compound & symmetry & system & theory & remark & result & experimental value \\
\hline
monoclinic Ta₂W₂FeB₄ (tantalum tungsten iron boride) & C2/m & - & DFT (r2SCAN) & - & maximum on-site magnetic moment 1.88 μB; μ_0M 0.23 T; absolute value of the spin polarization at E_F 25 %; magnetic energy difference ΔE = E_other − E_FM (lowest-energy other order) 7 meV per magnetic atom & - \\
Ta2VB2 & P4/mbm & - & DFT (r2SCAN) & - & incompressibility 278 GPa & - \\
CaGdCoNi3 & R3m & (10-14) surface & DFT (r2SCAN) & - & surface formation energy 1.4 J m⁻² & - \\
rhombohedral Pb₇Ti₄Sn₃O₂₁ (lead titanium tin oxide) & R3 & - & DFT (r2SCAN) & - & V/N 13 Å^3/atom & - \\
orthorhombic Ta₆Te₅ (tantalum telluride) & Cmcm & - & DFT (r2SCAN) & - & net transport spin polarization along the majority-spin direction 0.00 %; ω_p,min over all directions 0.32 eV; maximum ω_p along any direction with the r2SCAN meta-GGA 1.96 eV; resistivity–mean free path product 75.3 10⁻¹⁶ Ω m²; minimum ρλ over the transport axes 32.7 10⁻¹⁶ Ω m²; (ρλ)_max (worst axis) 558.7 10⁻¹⁶ Ω m² & - \\
cubic trifluorosulfonium tetrafluoroborate & P2₁3 & - & optB86b-vdW & - & formation energy per atom -2.3 eV/atom & (SF3)(BF4) (phase not stated): formation enthalpy -2025 kJ/mol (298 K) \\
rhombohedral Cu₃Si₂ (copper silicide) & R-3m & - & DFT (r2SCAN) & - & incompressibility 141 GPa & - \\
monoclinic CsAsP₂O₇ & C2 & - & DFT (r2SCAN) & - & calculated energy band gap 5.2 eV & - \\
tetragonal intermetallic MgHg₂ & P4/nmm & - & DFT (r2SCAN) & - & hyperbolic window width ΔE 0.00 eV; CIELAB chroma 1; L* 92; a* (redness/greenness) 0.00; yellowness (b*) 1; lowest of the three principal plasma energies 6.13 eV & - \\
Tb3HfS6 & P21/m & - & r²SCAN+rVV10 & - & largest intraband plasma frequency 1.83 eV; plasma frequency anisotropy ω_p,max/ω_p,mid 1.5 & - \\
KZnAlAs2 & P3m1 & - & r²SCAN+rVV10 & - & formation energy per atom -0.6 eV/atom & - \\
trigonal intermetallic CaSn₅ & P-3m1 & - & DFT (r2SCAN) & - & magnetic moment per atom 0.0 μB/atom & - \\
monoclinic MgV₂F₆ (magnesium vanadium fluoride) & C2/m & temperature: 300 & hybrid DFT (HSE06) & - & τ_4ph⁻¹/τ_tot⁻¹ for heat-carrying phonons at T = 300 K (HSE06, Boltzmann equation) 9.0 %; phonon mean-free-path at a normalised accumulated thermal conductivity of 0.5 at 300 K (Peierls–Boltzmann equation, HSE06) 21.0 nm & - \\
monoclinic Ge₄SiS₆ & Cc & - & DD-RSH-CAM with spin-orbit coupling & - & calculated excess of the smallest direct bandgap over the fundamental bandgap at the DD-RSH-CAM level 0.16 eV & - \\
orthorhombic ordered ZnTe₀.₇₅S₀.₂₅ & Pmc2₁ & - & r²SCANh & - & calculated energy band gap 2.4 eV & - \\
Mg2Zr2(TeO6)(BO3)2 & R3 & - & DFT (r2SCAN) & - & mass density 4.70 g/cm³; crystal binding energy relative to isolated atoms 6.06 eV/atom & - \\
CsInSb4 & C2 & temperature: 600, bands: hse06, carriers: electrons, doping: 19 & AMSET without the carriers' screening of phonons (r²SCAN's bands fitted to HSE06's, with spin-orbit coupling) & - & μ_n at 600 K from AMSET 42 cm2/V·s; AMSET-calculated n-type mobility at 600 K along the axis with the second-highest mobility 37 cm2/V·s; fraction of electron scattering due to polar phonons in the pure crystal at 600 K 88 %; electron POP scattering rate at 600 K (undoped crystal) 84.3 per ps; AMSET-calculated mobility at 600 K for an electron concentration of 10¹⁹ cm⁻³ 34 cm2/V·s; AMSET n-type conductivity at 600 K for n = 10¹⁹ cm⁻³ 55 S/cm & - \\
orthorhombic CuAsTeSe & Pnma & - & HSEsol & - & calculated lowest direct bandgap 1.06 eV; mass density 6.01 g/cm³; decomposition energy ΔE_d (compound minus competing phases) 32 meV per atom & - \\
Ti2TaRe3 & P4/mmm & - & DFT (r2SCAN) & - & V/N 15 Å^3/atom & - \\
hexagonal intermetallic Mg₂IrSn & P6₃/mmc & - & DFT (r2SCAN) & - & rms Fermi velocity 6.59 10⁵ m/s; plasma energy along the a direction 5.67 eV; plasma frequency ω_p along b 5.67 eV; ω_p (E ∥ c) 2.39 eV & - \\
orthorhombic intermetallic Cs₂ZrBi₂ & Ibam & - & DFT (r2SCAN) & - & V/N 50 Å^3/atom & - \\
orthorhombic Cu₂SiTe₃ & Pnma & temperature: 300 & DFT (PBEsol) & - & largest eigenvalue of the κ_l tensor at 300 K (Peierls–Boltzmann equation, DFT-PBEsol) 2.06 W/m·K; κ_l,avg (300 K, isotopically pure, BTE, PBEsol) 1.90 W/m·K; τ_4ph⁻¹/τ_tot⁻¹ of heat-carrying modes (300 K, BTE, PBEsol) 12.2 %; phonon mean free path at 50% cumulative lattice thermal conductivity at 300 K (BTE, PBEsol) 25.4 nm; κ_L along a at 300 K (PBEsol, phonon BTE) 1.62 W/m·K; BTE-calculated LTC parallel to the b axis at 300 K using the PBEsol functional 1.92 W/m·K & - \\
orthorhombic Pb₂HfSe₄ (lead hafnium selenide) & Pbam & temperature: 300 & Boltzmann equation in r²SCAN+rVV10 & - & directionally averaged lattice thermal conductivity κ_L at 300 K from the r2SCAN phonon BTE 0.88 W/m·K; r2SCAN BTE phonon thermal conductivity κ_ph in the direction of poorest heat conduction at 300 K 0.64 W/m·K; r2SCAN Boltzmann-transport lattice thermal conductivity anisotropy (highest/lowest direction) at 300 K 2.12; mean fractional phonon linewidth at T = 300 K from r²SCAN Boltzmann transport calculations 4.15 %; off-diagonal share of the lattice thermal conductivity at 300 K from r2SCAN Boltzmann transport 16.13 % & - \\
Na2Cu2SeS & P-6m2 & - & r²SCAN+rVV10 & - & incompressibility 50 GPa & - \\
orthorhombic ScGaTi₂Ta₂O₁₂ & Cmm2 & - & hybrid DFT (HSE06) & - & calculated energy band gap 3.9 eV & - \\
monoclinic CoIrSe₃ (cobalt iridium selenide) & P2₁/c & - & r²SCAN+rVV10 & - & shear modulus of elasticity 84 GPa; Young modulus 209 GPa & - \\
trigonal LaMg₂TaN₄ (lanthanum magnesium tantalum nitride) & P3₁21 & - & a fit to the RPA's screening (on r²SCAN's bands) & - & range-separation parameter μ 1.33 Å⁻¹ & - \\
triclinic ordered PdI₁.₅Br₀.₅ & P-1 & - & DFT (r2SCAN) & - & mass density 5.69 g/cm³; decomposition energy ΔE_d (compound minus competing phases) 1 meV per atom; crystal binding energy relative to isolated atoms 2.55 eV/atom & - \\
rhombohedral chromium diboride & R-3m & - & DFT (r2SCAN) & - & formation energy per atom -0.3 eV/atom & CrB2 (C32, hexagonal, P6/mmm): formation enthalpy -31 kcal/mol \\
cubic ordered Cd₀.₇₅Zn₀.₂₅Se & P-43m & temperature: 300 & Boltzmann equation in r²SCAN+rVV10 & - & directionally averaged lattice thermal conductivity κ_L at 300 K from the r2SCAN phonon BTE 4.86 W/m·K; r2SCAN BTE phonon thermal conductivity κ_ph in the direction of poorest heat conduction at 300 K 4.86 W/m·K; r2SCAN Boltzmann-transport lattice thermal conductivity anisotropy (highest/lowest direction) at 300 K 1.00; mean relative phonon linewidth at 300 K (dispersion-corrected r2SCAN) 2.6 %; off-diagonal share of the lattice thermal conductivity at 300 K from r2SCAN Boltzmann transport 2.80 % & - \\
In2Ti2O7 & Fd-3m & (110) surface & DFT (r2SCAN) & perhaps lowered by a distortion & surface formation energy 1.0 J m⁻² & - \\
cubic LiAl₅S₈ (lithium aluminum sulfide) & F-43m & - & DFT (r2SCAN) & - & incompressibility 83 GPa & - \\